PtPdSi2 (Pmn21), (100) surface, 3.6 Å film by GGA-PBEsol => density of electronic states g(E) within roughly 0.2 eV on either side of the Fermi level 0.650 states/eV per atom
ordered Ta<sub>0.5</sub>Nb<sub>0.5</sub>Sb (010) (Imm2), slab thickness = 9.3 Å by LAK (remark: doubtful: it includes the strain energy of another functional's geometry) => surface formation energy 1.54 J/m²
Ga<sub>3</sub>Sc<sub>2</sub>AlN<sub>6</sub> (P31m) by GGA-PBEsol (remark: doubtful) => hole effective mass (harmonic mean over directions) 3.746 m_0
Be<sub>3</sub>Ni (100) (I4/mmm), slab thickness = 6.3 Å by r²SCAN => density of electronic states g(E) within roughly 0.2 eV on either side of the Fermi level 0.393 states/eV per atom
Bi4O4Cl3Br (Amm2), neutral Bi vacancy (site 2 of 3), 24-atom cell, from the pure elements by PET-OMat-S (machine-learned potential) => defect formation energy 6.86 eV
K3LiGe4 (Pnma) by MACE-MPA-0 (machine-learned potential) => heat of formation -0.27 eV atom⁻¹
Ti2Pd3 (Cmcm), (001) surface, 6.9 Å film by MEAM (force field) => surface formation energy 2.17 J/m²
PNbS<sub>4</sub> (100) (I-4), slab thickness = 14.1 Å by revPBE (remark: doubtful: it includes the strain energy of another functional's geometry) => surface formation energy -0.24 J/m²